{"compound": "TiN(111) + 1 ML O (next-layer N sites) + 1/3 ML H (on O)", "system": "(1,3-cyclohexadiene)(p-cymene)ruthenium adsorbed, cell footprint 0.93 nm²", "method": "optB88-vdW//r2SCAN+rVV10", "remark": "not checked against measurements; crowded by its periodic images", "E_ads of the molecule (negative = bound) [eV]": -1.53}
{"compound": "a-HfO2 slab with 6.7 surface OH per nm²", "system": "reaction O-H* + Hf(NO3)4 → O-Hf(NO3)3* + HNO3 at a full inhibitor layer of acetic acid (bound by AcOH + OH* → C2H3O2* + H2O; 6.7 per nm²), less one molecule per cell,, 1.19 nm² periodic slab, gas held at 10 Pa", "method": "transition-state theory on rev-vdW-DF2//r2SCAN+rVV10", "remark": "not checked against measurements; a surface atom is drawn up, over an unknown barrier; from a constrained structure, not a true saddle; one patch of a glass that a learned potential made; with estimated vibrations", "kB T² d ln k/dT for the reaction from the adsorbed state at 250 °C [eV]": 1.26, "log10 of the rate constant from the adsorbed state in s⁻¹ at 250 °C": 0.9, "log10 of the reverse rate constant in s⁻¹ at 250 °C": 8.9, "log10 of the reaction probability per surface collision at 250 °C": -7.4}
{"compound": "methylated amorphous SiO2 (a model of SiOCH), with 2.8 Si-CH3 and 1.4 OH per nm²", "system": "reaction O-H* + Mn(iPr-amd)2 → O-Mn(iPr-amd)* + HiPr-amd (Mn(iPr-amd)2 = bis(N,N'-diisopropylacetamidinato)manganese), 1.45 nm² cell, gas at 10 Pa", "method": "transition-state theory on ωB97M-V//r2SCAN+rVV10", "remark": "r2SCAN+rVV10 missed its lab check on sticking probabilities; an upper limit; no saddle was found; one patch of a glass that a learned potential made; the slab may have a lower form", "log10(net TOF / s⁻¹) at 150 °C, without competing reactions": 4.1, "log10(net TOF / s⁻¹) at 250 °C, without competing reactions": 4.1, "log10(net TOF / s⁻¹) at 350 °C, without competing reactions": 4.0, "log10(net TOF / s⁻¹) at 450 °C, without competing reactions": 4.0}
{"compound": "bare tungsten(110)", "system": "reaction [C6H5S]* + HfCl4 → Cl* + [C6H5S]HfCl3* at a full inhibitor layer of benzenethiol (bound by PhSH → C6H5S* + ½ H2; 2.0 per nm²), less one molecule per cell,, cell footprint 1.48 nm²", "method": "r2SCAN+rVV10", "qB(reacting W, TS) from Bader charge analysis [e]": 0.16, "qB(reacting S, TS) from Bader charge analysis [e]": -0.60, "qB(reacting Hf, TS) from Bader charge analysis [e]": 2.09, "qB(reacting Cl, TS) from Bader charge analysis [e]": -0.67}